Simulation summary

Crystal	Space group	Functional	Remark	Result
UNi4Al	F-43m, #216	HSE06	-	lowest optical phonon at the zone centre (negative if imaginary) -75.87 cm⁻¹
MgCoSn	P4/nmm, #129	HSE06	doubtful	lowest optical phonon at the zone centre (negative if imaginary) -378.5 cm⁻¹
Lu2VNiO6	R-3, #148	MACE-MPA-0 (machine-learned potential)	-	lowest optical phonon at the zone centre (negative if imaginary) 114.5 cm⁻¹
Be2Zn3Se2Te3	R3m	PET-OMat-S (machine-learned potential)	-	lowest optical phonon at the zone centre (negative if imaginary) 34.50 cm⁻¹
HgZn6Te7	R3m	Stillinger-Weber (force field)	-	lowest optical phonon at the zone centre (negative if imaginary) 21.05 cm⁻¹
NbCu2Al	P4/mmm	PBEsol	-	lowest optical phonon at the zone centre (negative if imaginary) 149.0 cm⁻¹
CsInCdCl6	P312, #149	PBEsol	-	lowest optical phonon at the zone centre (negative if imaginary) 45.03 cm⁻¹; mean electronic relative permittivity 2.792; long-wavelength refractive index (mean over directions) 1.671; birefringence (extraordinary less ordinary index) -0.105
Co2NbGe2	P4/mbm	PBEsol	-	lowest optical phonon at the zone centre (negative if imaginary) 78.04 cm⁻¹